[r2SCAN+rVV10] Sc4IrCu3 (space group I4/mmm), I4/mmm order with 42% unlike pairs: V/N = 16.7 Å3/atom
[CHGNet 0.3.0 (machine-learned potential)] ordered AlP0.5As0.5 (space group P-4m2, #115): V/N = 22.1 Å3/atom
[OFR2] ordered Ga0.4In0.6N (space group I4/mmm, #139): V/N = 11.5 Å3/atom
[Stillinger-Weber (force field)] Hg3S2Te (space group Cc, #9), chemically ordered, P1: V/N = 27.7 Å3/atom
[MACE-MPA-0 (machine-learned potential)] Hf2Co3Ga (space group R-3m): V/N = 14.1 Å3/atom
[DFT (PBEsol)] CsKNH5 (space group Cm, #8): V/N = 17.3 Å3/atom
[DFT-LDA] AsTe (space group Fm-3m), -1% uniaxial strain along [001]: V/N = 25.2 Å3/atom
[HSE06 hybrid DFT] CaAg2S2 (space group I41/amd, #141): V/N = 22.0 Å3/atom
[r2SCAN meta-GGA] Pb4CaO5 (space group I4/m): V/N = 18.5 Å3/atom
[AM05] Cu3Ag (space group I4/mmm, #139): V/N = 12.7 Å3/atom
[r2SCAN meta-GGA] Ag2CuSiTe4 (space group I-42m, #121): V/N = 28.7 Å3/atom
[MS1] MgPd2Ga (space group Fm-3m): V/N = 14.7 Å3/atom